{"formula": "AgCNO", "sg": "R3m, #160", "xc": "GLLB-SC", "conduction-band effective mass [m_e]": 0.72}